{"formula": "Ta", "sg": "Im-3m, #229", "case": "slip by 1/2[1-11] on the (110) plane, under 3% tensile strain along the plane's normal, counting the work against that constant stress", "xc": "LDA on r²SCAN geometries", "remark": "not checked against measurements", "unstable stacking fault energy γ_usf with relaxation only normal to the slip plane [mJ/m²]": 657}
{"formula": "CCHCCH2O* → CCHCCHO* + H* on Ru(10-11)", "xc": "rev-vdW-DF2", "remark": "not checked against measurements", "energy of reaction with all species adsorbed separately [eV]": -0.41}
{"formula": "reaction Ti(CH3CH(CH2)CH3)(N(CH3)2)2Cl* → Ti(N(CH3)2)2Cl* + CH3CH(CH2)CH3* on Al-terminated γ-TiAl(110)", "xc": "optB88-vdW//rev-vdW-DF2", "remark": "the same calculation in rev-vdW-DF2 missed its lab check; the program warned about an electronic state", "E_a from the adsorbed reactant [eV]": 0.48}
{"formula": "Si", "case": "H in an interstitial position next to O in an interstitial position, net spin 0 μB at charge +1 and 1 μB at charge 0", "xc": "DD-r²SCAN", "remark": "one charge is never the lowest (negative U)", "mass-weighted atomic displacement between the relaxed +1 and 0 charge states [amu^½ Å]": 0.96, "peak atomic displacement for the +1/0 charge-state pair [Å]": 0.10}
{"formula": "a free-standing (111) film of 5 cation layers cut from monoclinic (P21/c) HfO2", "case": "with 4 HF taken up on each face per 49 Å² cell", "xc": "one-shot HSE06 on r²SCAN+rVV10 orbitals and geometries", "remark": "not checked against measurements; sensitive to the arrangement of H", "IP − IP_bare (each from the bulk valence band edge and averaged over both faces) [eV]": 0.48}
{"formula": "WCl3Br⁺ formation from gas-phase WCl4Br (e⁻ + WCl4Br → WCl3Br⁺ + Cl + 2e⁻)", "xc": "PBE0-D3(BJ)//ωB97X-D3(BJ)", "remark": "not checked against measurements", "thermochemical threshold at 0 K [eV]": 10.77}
{"formula": "electron-impact ion-pair formation from gas-phase MoBr(CO)3 producing MoBr(CO)2⁻ and CO⁺", "xc": "PBE0-D3(BJ)//ωB97X-D3(BJ)", "remark": "not checked against measurements", "thermochemical threshold at 0 K [eV]": 13.48}
{"formula": "Br-covered Cu(110) at a coverage of 5.6 Br atoms/nm², starting from the clean surface", "case": "0.72 nm² cell", "xc": "RPBE//r²SCAN+rVV10", "remark": "r2SCAN+rVV10 missed its lab check on level shifts", "Φ [eV]": 5.40, "change in work function from the unmodified surface [eV]": 1.10}
{"formula": "dissociation of [VO(C2HO4)(OH)(H2O)2]⁺ into [VO(C2O4)(OH)(H2O)2] and H⁺ in aqueous solution", "case": "ligand, in any protonation state: oxalate", "xc": "DLPNO-CCSD(T)/CBS//B3LYP-D4 plus ωB97M-V/SMD solvation with no outer waters and a literature proton hydration energy", "remark": "the same calculation in ωB97M-V/SMD missed its lab check; the method's mean absolute error on like measurements is 4.4 log units", "pK_a at 25 °C": -9.7}
{"formula": "gas-phase reaction Sc(NEtMe)3 + H2O → Sc(NEtMe)2(OH) + HNEtMe", "xc": "PBE0-D3(BJ)", "remark": "not checked against measurements", "reaction enthalpy ΔH_r at T = 298 K [kJ mol⁻¹]": -66.0, "reaction entropy at a temperature of 298 K and a pressure of 1 bar [J/(mol K)]": 49}
{"formula": "Σ3 (111)[1-10] symmetric tilt grain boundary in L12 Al3Sc", "xc": "r²SCAN + Landauer transport", "remark": "this method missed its lab check on pure metals' clean boundaries", "Sharvin-corrected specific resistance [fΩ m²]": 0.710, "R̄ [%]": 27.9, "Landauer conductance per unit area [×10¹⁵ S/m²]": 0.3930}
{"formula": "bond-breaking step Si2H6* → SiH3SiH2* + hydrogen adatom on molybdenum (110) with a preadsorbed (CH3)3CN density of 1.7 nm⁻²", "case": "1.75 nm² cell", "xc": "rev-vdW-DF2", "remark": "this method missed its lab check on clean surfaces' barriers; an adsorbed state may be short-lived; only a state on top of the layer, and a chemisorbed one may have been missed; it may split as it lands; the saddle is mainly another motion than the bond's breaking", "E_a from the adsorbed reactant [eV]": 0.04}
{"formula": "bare W(110)", "case": "ordered monolayer of the carboxylic acid C7H6O2 (R-COOH → RCOO* + ½ H2, R = phenyl), 3.54 molecules per nm², 1 per cell", "xc": "BEEF-vdW on rev-vdW-DF2 geometries", "remark": "this kind of calculation missed its lab check; such changes were mostly too negative; a carboxylate has bent over, and binds through its carbon too", "work function change upon coating [eV]": -0.55}
{"formula": "isolated neutral V–Xe atom pair", "case": "lowest electronic state found, relative to the separate atoms", "xc": "scalar-relativistic ωB97M-V", "remark": "not checked against measurements", "interaction potential at an internuclear distance of 1.3 Å [eV]": 56.37, "interaction potential at an internuclear distance of 1.4 Å [eV]": 39.15, "interaction potential at an internuclear distance of 1.5 Å [eV]": 27.35, "interaction potential at an internuclear distance of 1.6 Å [eV]": 19.09, "interaction potential at an internuclear distance of 1.8 Å [eV]": 9.112, "interaction potential at an internuclear distance of 2 Å [eV]": 4.270}
{"formula": "W(110)/m-HfO2(010)/W(110) stack with 5.6 extra O atoms per nm²", "case": "W atom (bonded to 1 O at 2.12 Å and 8 W at 2.57 to 3.19 Å; in the electrode's outer plane) in a stack", "xc": "r²SCAN ΔSCF", "remark": "atoms' shifts narrowly missed their lab check; one small model of the interface", "W 4f7/2 core-level binding energy referenced to E_F and calibrated against one experimental peak [eV]": 30.87, "W 4f CLS vs. mean BE inside the electrode [eV]": -0.22}
{"formula": "Mo2C", "sg": "Pbcn, #60", "case": "neutral Mo vacancy, removed Mo referred to the pure element", "xc": "r²SCAN+rVV10 on rescaled r²SCAN geometries", "remark": "not checked against measurements", "energy of formation [eV]": 2.67}
{"formula": "a-InZnO (In:Zn = 5:1)", "case": "O atom (bonded to 3 In; to 4 In without the defect; 3.07 Å from the defect) at an O vacancy (charge +2; the missing O was bonded to 3 In; nearest metals In at 2.0 Å, In at 2.3 Å, In at 2.7 Å, In at 3.2 Å and In at 3.3 Å)", "xc": "r2SCAN meta-GGA", "remark": "not checked against measurements; a learned potential made the glass; without the cell's charged background, about 0.2 eV higher per unit of positive charge; with the core hole its sign may differ", "O 1s BE shift (initial state only) vs. mean O BE of the defect-free film [eV]": -0.10, "initial-state oxygen 1s core-electron binding energy minus that of the same atom without the defect [eV]": -0.16}
{"formula": "hydroxylated α-cristobalite SiO2(101) (single silanols, 4.9 OH/nm²)", "case": "band of the antisymmetric Hf-O stretch of O bonded to two Hf (mixed with the motion of the slab's own bonds; one mode per cell) at the reacting site after the step Hf-O-H* + HfCl4 → Hf-O-HfCl3* + HCl (earlier: HfCl4 binds at O-H and loses Cl as HCl, then H2O replaces the grafted group's Cl with OH, releasing HCl (three times)), 1.6 nm² cell", "xc": "r²SCAN+rVV10", "remark": "not checked against measurements; the product may have lower forms; less sure, as it couples to atoms that were held", "IR intensity per cell from the dynamic dipole normal to the surface [km/mol]": 37}
{"formula": "amorphous In-Ga-Zn oxide (In:Ga:Zn = 10:1:1)", "case": "O atom (bonded to 3 In; 3.37 Å from the defect) at an O vacancy (charge 0; the missing O was bonded to 4 In; nearest metals In at 1.7 Å, In at 2.3 Å, In at 2.6 Å, In at 2.7 Å and Ga at 3.4 Å)", "xc": "HSE06 on r²SCAN geometries", "remark": "such values missed their lab check; a learned potential made the glass; it may ionize in a larger cell", "¹⁷O quadrupole coupling constant (C_Q) [MHz]": 5.00}
{"formula": "Ti in place of one Si atom in the top plane of the Co/Si-terminated CoSi2(110) surface", "xc": "rev-vdW-DF2", "Ti height above the topmost atoms of the clean surface [Å]": 0.15, "off-center displacement of Ti [Å]": 0.19, "d_min(Ti–Co) [Å]": 2.35, "d_min(Ti–Si) [Å]": 2.66, "atoms-in-molecules (AIM) charge of titanium [e]": 1.19, "largest atomic displacement in the host lattice [Å]": 0.10}
{"formula": "gaseous Rh(MeCp)(C2H4)", "case": "name: (ethylene)(methylcyclopentadienyl)rhodium", "xc": "ωB97M-V//ωB97X-D3(BJ)", "E(cation, optimized) − E(cation, neutral geometry) [eV]": -0.39, "energy of the optimised anion relative to the vertically formed anion [eV]": -0.35}
{"formula": "solid Rh(C5H6ClO2)3 (C5H6ClO2 has SMILES CC(=O)C(Cl)=C(C)[O-])", "case": "molecular crystal, space group C2/c, 2 formula units per primitive cell, hypothetical packing copied from the Fe analogue", "xc": "rev-vdW-DF2", "crystal density [g/cm^3]": 1.835, "cell edge length parallel to the unique axis [Å]": 9.324}
{"formula": "amorphous In-Ga-Zn oxide (In:Ga:Zn = 2:1:1)", "case": "O atom (bonded to 2 In, 1 Ga and 2 Zn; to 2 In, 1 Ga and 1 Zn without the defect; 1.79 Å from the defect) at an O vacancy (charge +2; the missing O was bonded to 1 In, 1 Ga and 2 Zn; nearest metals Zn at 1.9 Å, Ga at 2.0 Å, In at 2.0 Å, Zn at 2.7 Å and Zn at 3.7 Å)", "xc": "r2SCAN meta-GGA", "remark": "not checked against measurements; a learned potential made the glass; includes a lasting rearrangement of the glass; without the cell's charged background, about 0.2 eV higher per unit of positive charge; with the core hole its sign may differ", "O 1s BE shift (initial state only) vs. mean O BE of the defect-free film [eV]": 0.88, "initial-state oxygen 1s core-electron binding energy minus that of the same atom without the defect [eV]": 1.05}
{"formula": "Ge(111) surface covered with adsorbed fluorine", "case": "reaction H2(g) + F* → H* + HF(g) (exchange with a surface group; the two bonds swap partners) at a surface Ge atom, 1.25 nm² cell", "xc": "RPBE//r²SCAN+rVV10", "remark": "not checked against measurements; a state may be no true minimum", "barrier for the back reaction of the adsorbed products [eV]": 1.61}